DFT results

When K2SrCdSb2 in P-4m2 is calculated with r2SCAN, the heat of formation is -0.75 eV/atom.
When Nb8Si in I4/mmm is calculated with PBEsol, the V/N is 17.0 Å³ per atom.
We ran HSE06 on the niobium tungsten aluminum carbide Nb3WAl2C2 in P3m1 and found that its heat of formation is -0.52 eV/atom.
We ran BEEF-vdW on intermetallic MnPtCo3Ni3 in Amm2 and found that its near-Fermi-level density of states (DOS, window half-width ≈ 0.2 eV) is 1.089 states/eV per atom, its spin polarisation of the electronic states near the Fermi level is -42.72 % and its largest atomic spin magnetic moment is 3.185 μ_B.